Computed values

r²SCAN run on Zr at the Rh(111)/β-Si₃N₄(0001) coincidence interface, lowest-energy site, one solute atom per 1.56 nm², 25:3 surface unit cell match, twist angle 30°, Si₃N₄ strain 2% and 2% (remark: an idealized interface, with no sites tried inside the Si3N4) finished: shortest Zr-N distance from the solute = 2.32 Å, shortest Zr-Rh distance from the solute = 2.61 Å, shortest Zr-Si distance from the solute = 2.85 Å, Bader charge of the Zr solute = 1.94 e, Voronoi volume of the Zr solute = 15.2 Å³